| compound | case | theory | Δz of Ni from the topmost clean-surface atoms (positive outward) [Å] | off-site relaxation distance of nickel [Å] | shortest d(Ni–Si) [Å] | shortest d(Ni–Ti) [Å] | atoms-in-molecules (AIM) charge of nickel [e] | greatest distance moved by a host atom [Å] |
|---|---|---|---|---|---|---|---|---|
| Si/Ti-terminated (131) surface of C54-structured TiSi2 containing one Ni-on-Si point defect at a depth of 2.8 Å | cell edges a₀ < b₀ < c₀ | rev-vdW-DF2 | -2.86 | 0.07 | 2.36 | 2.60 | -0.60 | 0.32 |